{"formula": "aqueous [TiF2(OH)(H2O)3]", "case": "octahedral, doublet", "xc": "B3LYP-D4/C-PCM with 12 explicit outer waters", "⟨d(Ti–F)⟩ [angstrom]": 1.924, "mean Ti–O(hydroxo) distance [angstrom]": 1.956, "mean bond length ⟨Ti–Ow⟩ [angstrom]": 2.222, "number of solute–outer water hydrogen bonds with the solute as donor": 6, "number of H-bonds accepted from outer-shell waters": 6}